Formula  System  Method  Remark  Electric quadrupole coupling constant C_Q of the O-17 nucleus [MHz]
InGaZnO4 (amorphous, low density, 4.75 g/cm³)  O atom (bonded to 1 In, 1 Ga and 1 Zn; 3.53 Å from the defect) at an O vacancy holding one H (charge +1; as H on metal; the missing O was bonded to 1 In, 1 Ga and 1 Zn; nearest metals In at 2.0 Å, Zn at 2.0 Å, Ga at 3.4 Å, In at 3.6 Å and Zn at 4.1 Å)  HSE06 on r2SCAN geometries  such values missed their lab check; a learned potential made the glass  5.49